- CoSi [P213], C migration by the interstitial mechanism, under 1 bar each of CH4 and H2, as if the solution stayed dilute and no compound formed: r2SCAN + harmonic transition-state theory (remark: not checked against measurements) log₁₀ of the permeability Φ (atoms m⁻¹ s⁻¹) at 100 °C -53.3, log₁₀ of the permeability Φ (atoms m⁻¹ s⁻¹) at 400 °C -17.2, log₁₀ of the permeability Φ (atoms m⁻¹ s⁻¹) at 800 °C -0.2
- film of SiO2 on (001) Si0.75Ge0.25 fully strained to Si, Ge atom (bonded to 3 Si at 2.35 to 2.38 Å and 1 Ge at 2.42 Å; 3.8 Å from the defect's centre; 4.7 Å into the Si0.75Ge0.25 from the interface) at a Si vacancy (charge 0; 4.8 Å into the Si0.75Ge0.25 from the interface) in a stack: PBEsol ΔSCF on HSE06 geometries (remark: atoms' shifts narrowly missed their lab check; one small model of the interface; the alloy is an ordered stand-in) XPS binding-energy shift of Ge 2p from the same atom's defect-free value -0.17 eV, ΔEB^initial(Ge 2p) vs. the same atom without the defect -0.12 eV, core-hole screening contribution to the Ge 2p shift with respect to the same atom in the absence of the defect -0.05 eV
- bare ruthenium(0001), tricarbonyl(1,3-cyclohexadiene)ruthenium adsorbed on a full inhibitor layer of (dimethylamino)trimethylsilane (bound by SiMe3(NMe2) → SiC5H14N* + ½ H2; 1.9 per nm²), less one molecule per cell,, in-plane cell area 1.57 nm²: rev-vdW-DF2//r2SCAN+rVV10 (remark: not checked against measurements; the inhibitors move aside, over an unknown barrier) molecular adsorption energy (negative if bound) -3.35 eV
- a-InGaO (In:Ga = 3:1), In atom (bonded to 6 O at 2.10 to 2.30 Å), quenched structure 2, no defects: HSE06 on r2SCAN geometries (remark: such values missed their lab check, which had only other elements; a learned potential made the glass) nuclear quadrupole interaction constant C_Q(¹¹⁵In) -176 MHz
- H_i in a-In-Ga-Zn-O (In:Ga:Zn = 5:1:6), sample of 24 electron-trapping sites, Fermi energy at the conduction band edge: HSE06 (relaxed in HSE06) (remark: a learned potential made the glass) fraction of sites for which q = +1 is the stable charge state 100 %
- InGaZnO4 in the amorphous phase, O atom (bonded to 3 Ga; 3.35 Å from the defect) at interstitial H (charge -1; as H on metal; nearest metals In at 1.8 Å, Zn at 2.0 Å, Ga at 2.9 Å, Ga at 3.0 Å and Ga at 3.2 Å): DFT (r2SCAN) (remark: not checked against measurements; a learned potential made the glass; usually not the lowest form at this charge; includes a lasting rearrangement of the glass; without the cell's charged background, about 0.2 eV higher per unit of positive charge; with the core hole its sign may differ) O 1s BE shift (initial state only) vs. mean O BE of the defect-free film 0.26 eV, initial-state O 1s core-level binding energy shift relative to the same atom in the defect-free structure -0.04 eV
- C2/m β-Ga2O3 with 1.11% Cl substitution on the O sublattice (6.3×10²⁰ dopants/cm³), periodic array of neutral dopants, site beside 3 Ga (1 of them tetrahedral), at the undoped r2SCAN lattice, no spin-orbit coupling: TASK on r2SCAN geometries (remark: not checked against measurements) valence-band shift ΔEv relative to the undoped crystal, aligned at the host cores -0.004 eV, valence-band-edge spectral weight after doping 98 %, atom-projected weight of Cl at the valence band edge EV 0.6 %, energy shift of the bottom of the conduction band on doping, with the cores of the host atoms lined up -0.026 eV, unfolded weight at the conduction band edge Ec 99 %, Cl character of the CBM 0.5 %
- dissociation of adsorbed CHCHO into adsorbed C2H2 and O on Mo(110): rev-vdW-DF2 (remark: this method missed its lab check) Ea from the adsorbed reactant 0.04 eV